Computed values

Task: estimate the DFT (PBE) result for Na2O (sodium oxide) (No. 62) (+3% [100] uniaxial strain).
Answer: computed minimum vertical band gap 1.750 eV

Q: What does MEAM (force field) give for L10 titanium aluminide (+1.2% (100) biaxial strain)?
A: The energy relative to the unstrained structure is 3.563 meV per atom and the avg. in-plane stress (+ = tension) is 2.869 GPa.

Task: estimate the DFT (PBEsol) result for Ti2SiPb (P-6m2) (-1.5% biaxial strain in the (0001) plane, other dimensions held).
Answer: computed VBM–CBM gap 0.00 eV

Task: estimate the DFT-LDA result for Ga2Ni3Sn2 (No. 8) (+2% [100] uniaxial strain).
Answer: average volume per atom 15.4 Å^3/atom

Task: estimate the DFT (PBE) result for Al4Cu3Ti7 (No. 99).
Answer: unit-cell parameter a 2.816 Å, cell length c 27.23 Å, mass per unit volume 4.872 g/cm3, average distance from each atom to its closest neighbor 2.756 Å, shortest center-to-vertex distance in the Al coordination polyhedron 2.816 Å and maximum first-shell bond length around aluminum 2.875 Å

Q: What does DFT-LDA give for zincblende gallium nitride (No. 216)?
A: The computed minimum vertical band gap is 1.552 eV.
Experiment gives it a band gap of 3.23 eV (β, 300 K, direct).

Task: estimate the DFT (PBE) result for CN3Ti8 (No. 21) (+1.2% (001) biaxial strain).
Answer: density of states within about 0.4 eV of the Fermi energy 0.526 states/eV per atom

Q: What does DFT (PBE) give for ordered Zr0.5Ti2.5N2O3 (No. 8) (-0.5% (001) biaxial strain)?
A: The maximum first-shell bond length around zirconium is 2.273 Å and the out-of-plane strain normal to (001) is 0.328 %.

Q: What does AM05 give for Ca3FeN3 (P63/m) (+1% biaxial strain in the (0001) plane)?
A: The density of states within about 0.4 eV of the Fermi energy is 0.328 states/eV per atom and the maximum spin magnetic moment on a single atom is 1.733 μ_B.

Q: What does DFT (PBEsol) give for GaInAlN3 (C2/m)?
A: The average volume per atom is 10.1 Å^3/atom.

Q: What does PET-OMat-S (machine-learned potential) give for CsCu2Cl3 (Cmcm)?
A: The frequency of the lowest Γ-point optical mode (negative values denote imaginary frequencies) is -59.42 1/cm.

Task: estimate the r2SCAN meta-GGA result for Sb8Se3Te (P3m1) (-1.2% biaxial strain in the (0001) plane).
Answer: out-of-plane strain normal to (0001) 1.933 %

Task: estimate the DFT (PBE) result for Sn2SSe (R-3m) (R-3m order with 38% unlike pairs).
Answer: heat of formation -0.43 eV per atom

Task: estimate the rev-vdW-DF2 result for PtMoSe4 (P2/m).
Answer: average volume per atom 21.2 Å^3/atom

Task: estimate the r2SCAN meta-GGA result for CdHg3MgTe6Zn (No. 1).
Answer: unit-cell parameter a 7.514 Å, cell parameter along the b axis 7.906 Å, cell length c 7.909 Å, mass per unit volume 6.402 g/cm3, average distance from each atom to its closest neighbor 2.749 Å and shortest center-to-vertex distance in the Mg coordination polyhedron 2.776 Å

Task: estimate the DFT (PBE) result for AlIn4N8Y3 (No. 21) (+4.5% [100] uniaxial strain).
Answer: computed VBM–CBM gap 0.91 eV

Q: What does PET-MAD-S 1.6 (machine-learned potential) give for CaSb2Si2Zr (No. 44)?
A: The average volume per atom is 24.0 Å^3/atom.

Task: estimate the HSE06 hybrid DFT result for Br3InSn (No. 62).
Answer: computed VBM–CBM gap 2.49 eV

Task: estimate the GFN1-xTB (tight binding) result for GeSi11 (P-4m2) (+3.6% biaxial strain in the (001) plane).
Answer: average volume per atom 23.0 Å^3/atom

Task: estimate the DFT-LDA result for C2NbW (No. 25) (at the lattice parameters of WVC2).
Answer: density of states within about 0.2 eV of the Fermi energy 0.527 states/eV per atom and avg. Fermi velocity v_F 4.218 10⁵ m/s

Q: What does DFT (PBE) give for CoHfSi (No. 216)?
A: The density of states within about 0.2 eV of the Fermi energy is 1.378 states/eV per atom, the avg. Fermi velocity v_F is 1.772 10⁵ m/s, the degree of spin polarisation around E_F is -28.34 % and the maximum spin magnetic moment on a single atom is 0.404 μ_B.

Q: What does MACE-MPA-0+D3(BJ) (machine-learned potential) give for HfO3SZr (No. 25) (remark: without LO-TO splitting)?
A: The ω_max(Γ) is 594 1/cm.

Task: estimate the PW91 result for a two-dimensional (2D) nanosheet of GeSSe (under an in-plane biaxial strain of +2%) (remark: doubtful).
Answer: E_vac − E_VBM 6.34 eV

Q: What does DFT (PBE) give for ordered VGe0.5Sn0.5 (No. 160)?
A: The density of states within about 0.2 eV of the Fermi energy is 0.905 states/eV per atom, the avg. Fermi velocity v_F is 3.025 10⁵ m/s, the elastic stiffness c11 is 67.80 GPa, the elastic stiffness c12 is 122.7 GPa, the elastic stiffness c13 is 35.77 GPa and the elastic stiffness c33 is 111.6 GPa.